Q: What does MACE-MPA-0 (machine-learned potential) give for Al substituting for Ge in GeSi2N4 (P21/m) (1 in 4)?
A: The substitution energy E_sub is -1.7 eV.

Task: estimate the r2SCAN result for Ga substituting for Ge (next to 4 Ge) in Ge3Si (P-4m2) (1 in 24) (remark: doubtful: it includes the strain energy of another functional's geometry).
Answer: substitution energy E_sub 0.1 eV

Q: What does SevenNet-l3i5 (machine-learned potential) give for Cu substituting for Zn in MgZnO2 (Cm) (under -1.5% of biaxial strain in the (10-10) plane ({211} on the underlying cubic axes), 1 in 9)?
A: The substitution energy E_sub is 2.5 eV.

Task: estimate the PBE result for nitrogen on the oxygen site (next to 3 In and 1 Zn) in IGZO (R3m) (site fraction 1/16).
Answer: substitution energy E_sub 4.9 eV

Q: What does PBE give for aluminum on the tin site in HfSn2GeO8 (Immm) (site fraction 1/4)?
A: The substitution energy E_sub is -1.2 eV.

Task: estimate the LDA result for antimony on the germanium site in SiGe (P-6m2) (1-in-18 doping, with +0.8% equibiaxial strain parallel to (0001)) (remark: doubtful: it includes the strain energy of another functional's geometry).
Answer: substitution energy E_sub 0.8 eV

Q: What does MACE-MPA-0 (machine-learned potential) give for zinc on the cadmium site in cadmium tin arsenide (R-3m) (site fraction 1/7)?
A: The substitution energy E_sub is 0.1 eV.

Task: estimate the WC result for tellurium on the arsenic site (site 2 of 5) in Ga4Al2As5Sb (P3m1) (site fraction 1/15) (remark: doubtful: it includes the strain energy of another functional's geometry).
Answer: substitution energy E_sub 0.8 eV